Computed values

Calculations on the ligand transfer F* + Si(CH3)4 → CH3* + SiF(CH3)3, which hands CH3 to a top Sr atom (originally bonded to 7 F) on SrF2(111) (lateral cell area of 1.29 nm²) with r2SCAN+rVV10 (remark: not checked against measurements) yield an adsorption energy before reaction (negative if bound) of -0.37 eV, an overall reaction energy, separated reactants to separated products of 1.51 eV, a reaction energy with products still adsorbed, relative to the separated reactants of 0.95 eV and a desorption energy of the product molecule of 0.55 eV.
Calculations on an adlayer of atomic C on Al-terminated Al3Ti(110) (1.4 nm² cell) with rev-vdW-DF2 (remark: not checked against measurements; the surface itself rearranges; lies above a mixture of thinner and denser layers in rev-vdW-DF2; may be far too high, as forms that rebuild the surface were set aside) yield an E_f per adsorbate at 8.6 nm⁻² (average, referenced to CH4(g) and H2(g)) of 1.77 eV.
With HSE06, we obtain for Mg on In's site next to a vacancy of In in bixbyite In2O3 (Ia-3) (charge 0, spin 1, on the In site with 6 O at a mean 2.18 Å and the In site with 6 O at a mean 2.19 Å, about C1 symmetry, nucleus: In with 5 O at 2.08 to 2.18 Å, 3.62 Å from the atom with the most spin) (remark: the isotropic part lacks core polarization) a principal ¹¹⁵In hyperfine coupling constant of smallest magnitude of -6.77 MHz, an indium-115 hyperfine tensor eigenvalue with the second-largest absolute value of -8.96 MHz and an A(¹¹⁵In) principal value (largest in magnitude) of -9.22 MHz.
With ωB97X-D3(BJ), we obtain for the gas-phase reaction HCl + SiH(NH2)3 → H2 + SiCl(NH2)3 (second reactant: a molecular model of a hydride on nitride; surface modeled: silicon nitride) a ΔS‡ (298 K, 1 bar, singlet path, vs. separated reactants) of -151.5 J/(mol K) and a ΔE_ZPE (singlet TS minus separated reactants) of 6.1 kJ/mol.
With HSE06 on r2SCAN geometries, we obtain for an In atom (neighbours O at 2.07, 2.13, 2.14, 2.16 and 2.31 Å; nearest metal Zn at 3.04 Å; 4.37 Å from the defect) at an O vacancy (charge +1; the missing O was bonded to 3 Zn; nearest metals Zn at 1.7 Å, Zn at 1.8 Å, Zn at 2.1 Å, Zn at 2.9 Å and Zn at 3.2 Å) in a-InZnO (In:Zn = 1:2) (remark: not checked against measurements; a learned potential made the glass; it may ionize in a larger cell; this method's Ga and In couplings were 30 to 70% too small in two measured radicals; the isotropic part lacks core polarization; this form is never the stable one in HSE06) an isotropic hyperfine constant A_iso of ¹¹⁵In of 76.9 MHz, a principal value of A(¹¹⁵In) with the smallest magnitude of 75.8 MHz, a ¹¹⁵In hyperfine interaction along the principal axis of second-strongest coupling of 76.2 MHz and a largest-magnitude eigenvalue of the In-115 hyperfine matrix of 78.7 MHz.
With r2SCAN+rVV10, we obtain for polar orthorhombic (Pca21) ZrO2 with Mg on 3.12% of the cation sites and compensating vacancies on 1.56% of the O sites ((111) film at +2% biaxial strain, one quasi-random Zr31MgO63 cell) a cell volume normalised by the number of cation sites of 34.66 Å³, a mean polar shift of the anions from ideal fluorite positions of 0.246 angstrom and a (σxx + σyy)/2 with z along the plane normal, tensile positive of 6.2 GPa.
Calculations on an S atom (bonded to O of the surface; accepting 2 H bonds from O) of adsorbed atomic S on hydroxylated (0001) surface of α-Al2O3 with a bridging OH density of 15.3 nm⁻² (coverage 0.73 × 10¹⁴ cm⁻²) with r2SCAN+rVV10 yield a S(adsorbate)-O(surface) bond distance of 1.79 angstrom, a closest H···acceptor contact distance in hydrogen bonds received from O–H groups of 2.32 angstrom and a vertical distance above the highest heavy atom of the adsorbate-free surface of 1.8 angstrom.
With PBEsol + Boltzmann transport, we obtain for L21 Ni2HfAl (remark: the same calculation in r2SCAN missed its lab check; the mean free path is too short for Boltzmann transport to be reliable) an electron-phonon resistivity ρe-ph at T = 295 K of 35.7 μΩ-cm, an electron-phonon resistivity ρe-ph at T = 373 K of 45.3 μΩ-cm and an electron-phonon resistivity ρe-ph at T = 673 K of 80.2 μΩ-cm.
Calculations on C (Fd-3m) (in shear on (110) along [001], other stresses relaxed) with r2SCAN yield a strain along the plane normal under 19.2% shear of 3.3 % and a strain along the plane normal under 20.1% shear of 3.8 %.
Calculations on an O atom (bonded to 1 In and 2 Ga; 2.95 Å from the defect) at interstitial H (charge +1; as a hydroxyl; nearest metals Ga at 2.5 Å, In at 2.5 Å, In at 2.6 Å, Ga at 2.7 Å and In at 2.8 Å) in amorphous mixed oxide of indium, gallium and zinc in the atomic proportions 4:2:3 with r2SCAN (remark: such values missed their lab check; a learned potential made the glass) yield a C_Q(¹⁷O) of 5.60 MHz and a η (EFG) of 0.25.
With transition-state theory on rev-vdW-DF2//r2SCAN+rVV10, we obtain for the reaction Hf(NMe2)4 → Hf(NMe2)3* + NMe2* (Hf(NMe2)4 = tetrakis(dimethylamido)hafnium) at a full inhibitor layer of (dimethylamino)dimethyl(octyl)silane (bound by SiMe2(nOct)(NMe2) → SiC12H28N* + ½ H2; 1.3 per nm²) on clean (111) surface of copper (1.48 nm² periodic slab, gas held at 10 Pa) (remark: not checked against measurements; an unconfirmed saddle; the inhibitors move aside, over an unknown barrier; with estimated vibrations) a log10 k_fwd (k_fwd in s⁻¹, adsorbed reactant) at 250 °C of -3.8.
Calculations on an O atom (bonded to 2 Ga and 1 Zn; 3.61 Å from the defect) at interstitial H (charge +1; as a hydroxyl; nearest metals Ga at 2.4 Å, Ga at 2.6 Å, Zn at 2.6 Å, Zn at 2.6 Å and Zn at 2.6 Å) in amorphous Ga-Zn oxide (Ga:Zn = 1:1) with r2SCAN (remark: such values missed their lab check; a learned potential made the glass; includes a lasting rearrangement of the glass) yield a C_Q(¹⁷O) of 5.65 MHz and a η (EFG) of 0.20.
Calculations on the gas-phase dissociation MeC≡CMe⁺ → CH3CCCH2⁺ + H (parent molecule: 2-butyne) with ωB97M-V//ωB97X-D3(BJ) (remark: not checked against measurements) yield a fragmentation energy at 0 K of 2.40 eV.
With HSE06-D3(BJ)//r2SCAN+rVV10, we obtain for the reaction N-H* + SiH3(NSi2H6) → N-SiH2(NSi2H6)* + H2 (first ligand exchange) on β-Si3N4 (0001) surface with NH2 and NH densities of 6.0 and 6.0 nm⁻², respectively (1.50 nm² slab cell) (remark: not checked against measurements; includes a rearrangement after desorption) a desorption energy E_des (gaseous product) of -0.06 eV.
Calculations on a Zn atom (bonded to 4 O at 1.93 to 2.00 Å) in a-InGaZnO4 (cooling rate 3 K/ps) (pristine, quenched model 4) with r2SCAN (remark: such values missed their lab check; a learned potential made the glass) yield a QCC C_Q for Zn-67 of -20.5 MHz and a η (EFG) of 0.29.
With r2SCAN+rVV10, we obtain for butanethiol adsorbed on GaN(0001), with OH on three in four of the top Ga atoms and H2O on the rest (1.05 nm² cell) (remark: the polar slab has an unscreened field; the slab has a lower form) a d(S_ads–H_surf), shortest of 2.25 angstrom, a d(H_ads–O_surf), shortest of 2.01 angstrom and a net Bader charge on the adsorbed molecule of 0.03 e.
With one-shot HSE06 on r2SCAN+rVV10 orbitals and geometries, we obtain for a self-standing TiO2(100) film of 6 cationic layers derived from the bulk brookite structure (top and bottom surfaces each with 3 H2O added per 28 Å², Miller indices of the 9.2 × 5.4 × 5.1 Å cell) (remark: not checked against measurements; some molecules are loosely bound and turn easily; sensitive to the arrangement of H) an ionization energy shift with respect to the bare film (referenced to the bulk band edge, average of both faces) of -1.17 eV.
With G0W0@r2SCAN on r2SCAN+rVV10 geometries, we obtain for polar orthorhombic (Pca21) HfO2 ((001) film at 0% biaxial strain) (remark: not checked against measurements) a theoretical bandgap energy of 6.47 eV.
With r2SCAN-D4//ωB97X-D3(BJ), we obtain for the gas-phase dissociative ionization e⁻ + Ta(NtBu)F2 → Ta(NtBu)F⁺ + F + 2 e⁻ (remark: not checked against measurements) a thermochemical reaction threshold ΔE(0 K) of 13.70 eV.
With r2SCAN-D4//ωB97X-D3(BJ), we obtain for the gas-phase DI channel e⁻ + SnCl3Br → 2e⁻ + SnCl2Br⁺ + Cl (remark: not checked against measurements) a thermochemical reaction threshold ΔE(0 K) of 12.06 eV.
Calculations on CHOH on the Al/Co-terminated (110) surface of CoAl with r2SCAN+rVV10//rev-vdW-DF2 (remark: the same calculation in rev-vdW-DF2 missed its lab check; some starts fell apart, so it may be short-lived; the slab's lower magnetic state isn't used) yield an energy of formation from CH4(g), H2O(g) and H2(g) of 1.36 eV.
Calculations on an O atom (neighbours Ga at 1.82 Å (which has 4 O), Ga at 1.87 Å (5 O), Ga at 1.94 Å (5 O); 3.14 Å from the defect) at an O vacancy (charge +2; the missing O was bonded to 3 Ga; nearest metals Ga at 1.8 Å, Ga at 2.2 Å, Ga at 2.4 Å, Ga at 2.4 Å and Ga at 3.2 Å) in amorphous form of Ga2O3 with r2SCAN with half a core hole (remark: such values missed their lab check; a learned potential made the glass; includes a lasting rearrangement of the glass) yield an O K-edge onset energy relative to that of the same atom in the defect-free cell of 0.62 eV and an O K-edge XAS spectral centroid relative to that of the same atom in the absence of the defect of 0.65 eV.
With ωB97X-D3(BJ), we obtain for the product complex of the gas-phase ligand exchange NbI5 + Zn(C2H5)2 → Nb(C2H5)I4 + Zn(C2H5)I (singlet) a Zn-I bond distance (bond that forms during the reaction) of 2.65 angstrom and a Zn-I Mayer bond order (bond formed by the reaction) of 0.46.
Calculations on a substitutional Sb atom next to a Cl interstitial in diamond cubic Si (total spin moment of 0 μB in the +2 charge state and 1 μB in the +1 charge state) with r2SCAN (remark: one charge is never the lowest (negative U); the pair isn't bound at some charges; this method missed its lab check) yield a (2+/+) level relative to the valence band maximum of 0.41 eV and a (2+/+) level's depth below the conduction band minimum of 0.37 eV.